DFT results

hybrid DFT (HSE06) predicts that lithium at an interstitial site (Li_i) in α-MoTe2 has a distance from the Li atom to its nearest neighbour, Te (charge 0) of 2.73 Å.